First-principles data

Formula & Space group & Theory & W 5d partial density of states at the Fermi level per eV per W atom & Co 3d partial density of states at the Fermi level per eV per Co atom & Ru 4d partial density of states at the Fermi level per eV per Ru atom \\
\hline
RuCoW & Ima2 & r2SCAN meta-GGA & 0.43 & 0.91 & 0.87 \\